Computed values

PBEsol+D3(BJ) run on La1 Lu1 Se3 [P2₁/m] (remark: doubtful: it relaxed to a cell whose proportions differ from the given one's by over 8%) finished: volume per atom = 26.3 Å³/atom
DFT (LDA) run on ordered Mg₀.₅Zn₀.₅Cu₃ [P4/mmm] finished: volume per atom = 11.7 Å³/atom